Calculated properties

| Crystal | Symmetry | System | Theory | Remark | Result | measured |
|---|---|---|---|---|---|---|
| B4SbAsP2 | Pm | +3% shear strain between [010] and [001] | evGW0@r2SCAN | - | theoretical E<sub>g</sub> (direct) 1.326 eV | - |
| IrAsS | Pmn21 | - | vdW-DF-C09 | - | theoretical bandgap 0.8 eV | - |
| CdHfSi2O7 | C2 | - | MACE-MPA-0 (machine-learned potential) | - | compression modulus 143 GPa | - |
| Ga2HfO5 | Cmcm | - | LDA | doubtful: it includes the strain energy of another functional's geometry | formation energy -2.7 eV per atom | - |
| Co4 Ga2 La1 Y2 | C2/m | ε_[001] = +1.5%, uniaxial | PBEsol | - | density of states N(E) averaged over approximately E<sub>F</sub> ± 0.2 eV 0.912 states/eV per atom; spin polarization near E<sub>F</sub> -9.83 %; largest on-site spin moment 0.460 μB; strain-induced change in total energy 0.864 meV per atom; σ (uniaxial, tension positive) 1.105 GPa | - |
| 4H-Si | - | - | PBEsol | - | theoretical bandgap 0.4 eV | Si (cubic, Fd-3m): band gap = 1.11 eV |
| Co5 Fe2 Ni3 | Amm2 | - | PBEsol | - | theoretical bandgap 0.0 eV | - |
| B1 La1 Pt3 | P4mm | - | r2SCAN | - | c<sub>33</sub> 253.4 GPa; c<sub>44</sub> 57.66 GPa; Hill-averaged Poisson ratio 0.337; longitudinal sound speed in the polycrystalline material 4.239 km s⁻¹; transverse wave speed c<sub>T</sub> in a polycrystalline solid 2.105 km s⁻¹; Debye temperature (elastic) 274.7 K | - |